Calculated properties

## NaAu2Sn2 [I4/mmm, no. 139]
DFT (r2SCAN) results
average volume per atom: 25 Å³/atom

## NaLi2AlF6 [R3, no. 146]
DFT (r2SCAN) results
ε_elec from r2SCAN: 1.91